Calculated properties

SmIrSe3 [Pnma] was studied in r2SCAN meta-GGA, where its volume per atom equals 21.5 Å³/atom. Nb6HgAl [P4/nmm] was studied in r2SCAN meta-GGA, where its shear modulus μ equals 35 GPa and its modulus of elasticity in tension equals 97 GPa.